Calculated properties

Calculations on the reaction Rh(C2H4)2(acac)* + O* → Rh(CH3C(O)CHC(CH2)O)(C2H4)2* + OH* on Rh(100) (acac: acetylacetonate) with optB88-vdW//rev-vdW-DF2 (remark: this method puts whole depositions too far uphill) yield a ΔE of reaction with adsorbates at infinite separation of -0.53 eV.